Computed values

Compound  System  Method  Remark  Shortest distance from the molecule's H to an inhibitor's O [angstrom]  Height of the precursor Ru atom above the topmost heavy atom of the undisturbed layer [angstrom]  net charge of the adsorbed molecule by Bader charge analysis [e]
amorphous Si₃N₄, surface groups: 4.3 NH₂/nm² + 4.3 NH/nm²  bis(ethylcyclopentadienyl)ruthenium adsorbed on a full inhibitor layer of acetylacetone (enol) (bound by Hacac + NH2* → C5H7O2* + NH3; 3.4 per nm²), slab cell with a surface area of 1.16 nm²  r2SCAN+rVV10  one patch of a glass that a learned potential made; the slab has a lower form  2.52  2.4  0.01